DFT results

Compound, Method, Zr-C bond length in the transition state (breaking bond) [Å], "ν‡ (magnitude of the imaginary frequency, fixed slab) [cm-1]", net QTAIM charge on the adsorbate in the transition state [e], ΔE_ZPE‡ for the forward reaction [eV]
reaction Zr(MeCp)(CH3)* → Zr(MeCp)* + CH3* on Al-terminated D023-ZrAl3(110), rev-vdW-DF2, 3.54, 79, -0.02, -0.02